Calculations on Ti₃Te (Pm-3n) (+1% uniaxial strain parallel to [001]) with WC yield a density of states within about 0.2 eV of the Fermi energy of 1.534 states/eV per atom.

Calculations on Sc₂GeAt₂ (R-3m) (ε_biax = -3% in the (0001) plane) with r2SCAN+D3(BJ) yield an average volume per atom of 28.4 Å³/atom.

With PBEsol+SOC, we obtain for CsVSb (P4/nmm) a total magnetic moment per atom of 0.00 μB/atom.

Calculations on Mn₃S₂Te (P6₃mc) (at the lattice parameters of Mg₃S₂Te) with DFT (PBEsol) yield a density of states within about 0.4 eV of the Fermi energy of 0.607 states/eV per atom, a spin polarization near EF of -77.51 % and a maximum spin magnetic moment on a single atom of 4.199 μB.

Calculations on HfS₂Br₂ (C2/m) with OFR2 yield a calculated lowest direct band-gap energy E_dir of 1.784 eV.

Calculations on Ba₃As₂Sb (P-62m) with PET-OMat-S+D3(BJ) (machine-learned potential) (remark: without LO-TO splitting) yield a highest-frequency Γ mode without LO–TO splitting of 187 cm-1.

Calculations on ordered Fe₃Al₂.₅Ga₁.₅ (Pm) with DFT (PBEsol) yield a calculated energy gap of 0.00 eV.

Calculations on HfCdF₆ (P4/mmm) (ordered, space group P4/mmm, 67% unlike pairs) with r2SCANh yield a calculated energy gap of 6.16 eV.